Calculated properties

In experiments on SiO2 (amorphous), the ionisation energy is 9.4 eV. At the HSE06@PBE level, the alpha-cristobalite SiO2 (001) surface [P43212] (8.8 Å thick) shows an ionization potential (IP) of 9.46 eV.